At the GFN1-xTB (tight binding) level, Si5Ge7 [C2] (remark: without LO-TO splitting) shows a highest optical phonon frequency at Γ of 397 cm⁻¹.